Calculated properties

At the r²SCAN level, ZnIrF6 [R-3] shows a mean electron effective mass of 19.00 electron masses.
At the r²SCAN level, Au4SrBa [P6/mmm] shows a states at the Fermi level of 0.31 per eV per atom.